Calculated properties

optB88-vdW//r²SCAN+rVV10 run on bare tungsten(110), reaction MoCl5 → MoCl4* + Cl* at a full inhibitor layer of p-toluidine (bound by toluidine → C7H8N* + ½ H2; 2.0 per nm²), less one molecule per cell,, 1.48 nm² cell (remark: not checked against measurements; other bonds change too) finished: reaction energy (from the separated reactants to the adsorbed products) = -7.10 eV